DFT results

With TM, we obtain for tetragonal MoIn (No. 129) (remark: doubtful) an average Fermi velocity of 4.867 10⁵ m/s.